Simulation summary

S substituting for Si at the coincidence interface of C54 TiSi2(001) with N-terminated TiN(111) (one solute atom per 1.38 nm², matched at 7:19 surface cells, rotated by 4.2°, TiN strained by -3.1% and -3.6%, with a the shortest axis and c the longest) was studied in RPBE (remark: not checked against measurements; an idealized interface, with no sites tried inside the TiN), where its segregation energy at the most stable site, relative to a substitutional site in bulk TiSi2 (negative = favorable segregation) equals -0.61 eV.
Within DFT-r2SCAN, the Mo_Si substitutional defect at the (113) twin boundary in C54-type TiSi2 (on the Si site 0.5 Å from the boundary plane, 1 solute atom per 0.72 nm², a < b < c setting) (remark: not checked against measurements) is found to have a segregation energy relative to a substitutional site in bulk TiSi2 (negative = favorable segregation) of -1.35 eV.